Calculated properties

formula  space group  functional  average Rh Bader charge [e]  average Al Bader charge [e]  average Si Bader charge [e]
orthorhombic AlRh2Si  Cmcm  DFT-r2SCAN  -1.39  1.96  0.82